Simulation summary

Crystal  Case  Theory  Remark  Ga 1s BE shift (initial state only) vs. mean Ga BE of the defect-free film [eV]  Initial-state chemical shift of the Ga 1s XPS binding energy from the same atom's defect-free value [eV]
amorphous InGaZnO<sub>4</sub> quenched at 3 K/ps  Ga atom (bonded to 4 O; 2.76 Å from the defect) at interstitial H (charge -1; as H on metal; nearest metals Zn at 1.8 Å, Zn at 2.0 Å, Ga at 2.0 Å, Ga at 2.8 Å and Zn at 3.1 Å)  r2SCAN  not checked against measurements; a learned potential made the glass; usually not the lowest form at this charge; without the cell's charged background, about 0.2 eV higher per unit of positive charge; with the core hole its sign may differ  -0.13  -0.07